- wurtzite GaN (No. 186), vacancy–Fe complex (v_{N}–Fe_{Ga}), charge 0, spin 2, about Cs symmetry, nucleus: Ga with 4 N at 1.95 Å, 3.22 Å from the atom with the most spin: DD-PBE0 on HSE06 geometries (remark: the isotropic part lacks core polarization) isotropic ⁶⁹Ga hyperfine coupling a 11.5 MHz, axial ⁶⁹Ga hyperfine coupling b (A∥ = a + 2b) 1.05 MHz
- ZB GaAs, missing As atom, charge +2, spin 1/2, about C3v symmetry, nucleus: Ga with 3 As at 2.40 Å, 4.5 Å from the atom with the most spin: r2SCAN on HSE06 geometries (remark: this charge is never the stable one; the isotropic part lacks core polarization; in a test radical the isotropic part was over 25% off the all-electron value) isotropic ⁶⁹Ga hyperfine coupling a 20.7 MHz, axial ⁶⁹Ga hyperfine coupling b (A∥ = a + 2b) 14.1 MHz
- zinc-blende GaP (F-43m), vacancy of Ga next to a vacancy of P, charge +1, spin 1/2, about Cs symmetry, nucleus: Ga with 4 P at 2.35 to 2.38 Å, 2.35 Å from the atom with the most spin: PBEsol on HSE06 geometries (remark: the isotropic part lacks core polarization) isotropic ⁶⁹Ga hyperfine coupling a -30.4 MHz, axial ⁶⁹Ga hyperfine coupling b (A∥ = a + 2b) -1.32 MHz
- β-Ga2O3 (C2/m), F on O's site next to a vacancy of Ga, charge -1, spin 1/2, on the Ga site with 4 O at a mean 1.84 Å and the O site with 3 Ga at a mean 1.91 Å, about Cs symmetry, nucleus: Ga with 6 O at 1.96 to 2.04 Å, part of the defect, 3.71 Å from the atom with the most spin: HSE06 (remark: the isotropic part lacks core polarization) isotropic ⁶⁹Ga hyperfine coupling a -1.87 MHz, axial ⁶⁹Ga hyperfine coupling b (A∥ = a + 2b) 0.38 MHz
- monoclinic InGaZnO4 (No. 10), Ga-site Cr, Ga and Zn ordered in rows, charge +2, spin 1/2, about Cs symmetry, nucleus: Ga with 5 O at 1.86 to 2.10 Å, 3.33 Å from the atom with the most spin, mean of 2 alike: HSE06 (remark: the isotropic part lacks core polarization) isotropic ⁶⁹Ga hyperfine coupling a 6.29 MHz, axial ⁶⁹Ga hyperfine coupling b (A∥ = a + 2b) 0.42 MHz
- alpha-Al2O3, Al-site Ga, charge -1, spin 1/2, about C3 symmetry, nucleus: Ga with 6 O at 2.00 to 2.26 Å, part of the defect and with the most spin: DD-PBE0 on HSE06 geometries (remark: this charge is never the stable one; the isotropic part lacks core polarization) isotropic ⁶⁹Ga hyperfine coupling a 9341 MHz, axial ⁶⁹Ga hyperfine coupling b (A∥ = a + 2b) 5.20 MHz